Computed values

* orthorhombic CaLaNiCu intermetallic (Amm2, #38), (010) facet, thickness t = 7.9 Å: SevenNet-l3i5 (machine-learned potential) γ$_{surf}$ 0.70 J/m²
* triclinic cesium tin gallium fluoride CsSnGaF$_6$ (P1, #1), $\mathrm{V_{F}}^{0}$ (site 4 of 6), 27 atoms per supercell, pure elements as reference: r2SCAN (remark: doubtful: it includes the strain energy of another functional's geometry) defect formation energy 5.47 eV
* rhombohedral ordered YSc$_{2.5}$In$_{0.5}$N$_4$ (R3m, #160), $\mathrm{V_{Y}}^{0}$ (site 2 of 2), 48 atoms per supercell: HSE06 (remark: doubtful: the moment doesn't fit the electron count, so bands are partly filled on this k-mesh) calculated maximum bandgap in the neighbourhood of the Fermi energy 1.292 eV, calculated energy gap between occupied and unoccupied states 0.000 eV, net magnetic moment of the simulation cell (spin only) 2 μ_B, largest local spin magnetic moment μ$_{spin}$ 0.462 μ_B
* hexagonal yttrium germanide Y$_5$Ge$_3$ (P6$_3$/mcm, #193), $\mathrm{Ca_{Y}}$ (8-fold site), 1 of 20 replaced: r2SCAN substitutional energy 0.32 eV